Computed values

formula; space group; case; functional; remark; result; expt.
CrFeAl; P3m1; double counting: fixed, kelvin: 600; PBEsol+DMFT at 600 K with a fixed double counting; -; smaller of the magnetic-ion shares of the valence and conduction band edge states in DMFT, taken as 0 when no gap exists or a wide band sets it 0.00 %; -
Zr3O; No. 180; (11-20) facet; r2SCAN; -; surface formation energy 1.76 J/m2; -
HfMg2As; No. 143; -; r2SCAN+rVV10; -; "theoretical density 5.87 g cm⁻³; energy above the lowest-energy combination of other phases 86 meV/atom; cohesive energy per atom 3.86 eV per atom; Fermi-level density of states 0.37 per eV per atom"; -
Sn2LiCs; No. 227; (110) facet; r2SCAN; perhaps lowered by a distortion; surface formation energy 0.30 J/m2; -
Li3CsGe4; No. 215; -; HSE06; -; "calculated Eg^dir 2.25 eV; calculated band gap in the presence of spin-orbit coupling 2.03 eV"; -
Ga2MgSiAs4; No. 82; -; r2SCAN+rVV10; -; magnetic moment 0.00 μ_B/atom; -
Ti2P; No. 58; -; r2SCAN; -; "modulus of rigidity 97 GPa; elastic modulus (E) 242 GPa"; -
WSrBS5; No. 12; -; r2SCAN; -; atomic volume 22.0 Å^3/atom; -
Fe2O3; No. 24; -; r2SCAN+U; -; "theoretical density 4.83 g cm⁻³; energy above the lowest-energy combination of other phases 43 meV/atom"; Fe2O3 (α, R-3c): density 5.24 g/cm³ (mineral)
V2KI6; No. 12; -; r2SCAN+U+rVV10; -; "theoretical density 4.37 g cm⁻³; energy above the lowest-energy combination of other phases 44 meV/atom"; -
GaV2Nb; No. 131; (112) facet; r2SCAN; -; electron work function 3.85 eV; -
Na2NbSbO6; R3; -; r2SCAN; -; calculated Eg^dir 3.48 eV; -
MnW2B4; No. 71; (015) facet; PBEsol; -; surface formation energy 2.16 J/m2; -
SnAg2Te3; No. 70; -; HSE06; -; calculated bandgap energy 0.00 eV; SnAg2Te3 (phase not stated): band gap 0.08 eV (thermal gap, transport)
Sn5CrHf12C6; No. 189; -; r2SCAN; -; atomic volume 17.3 Å^3/atom; -
YB3O6; P-1; temperature: 300; PET-MAD, anharmonic (SCPH), at 300 K, on a structure that the potential relaxed and DFT didn't; -; equilibrium volume at 300 K (SCPH, MLIP) 9.88 Å^3/atom; -
MnCoYO5; No. 123; -; r2SCAN+U; -; magnetic moment 0.38 μ_B/atom; -
Sb4S3; No. 166; -; r2SCAN+rVV10; -; "theoretical density 5.24 g cm⁻³; energy above the lowest-energy combination of other phases 76 meV/atom; cohesive energy per atom 3.07 eV per atom; Fermi-level density of states 0.03 per eV per atom"; -
Y6ZrO12; R-3; (21-31) surface; r2SCAN; may be polar; surface formation energy 0.88 J/m2; -
Cu3SiO3; P1; -; r2SCAN; -; formation energy per atom -1.43 eV per atom; -
RuY2O6; No. 15; -; PET-OMat, harmonic, on a structure that the potential relaxed and DFT didn't; -; "lowest Γ-point optical phonon frequency from a machine-learned potential (negative if imaginary) 86 cm^-1; ω_max(Γ) (MLIP, no LO-TO splitting) 799 cm^-1; lowest phonon frequency at cell-doubling wavevectors from a machine-learning potential (negative if imaginary) 45 cm^-1; wavenumber of the largest imaginary mode from a machine-learned force field (written as negative, 0 if absent) 0 cm^-1; maximum phonon frequency (machine-learning potential) 799 cm^-1; average vibrational frequency calculated with a machine-learned force field 331 cm^-1"; -
In3Mo8O8; P63/m; -; r2SCAN; -; calculated bandgap energy 0.00 eV; -
MgRu2O8; P1; -; r2SCAN+rVV10; -; B0 15 GPa; -
CoWO6C; No. 14; -; r2SCAN+U+rVV10; -; atomic volume 10.4 Å^3/atom; -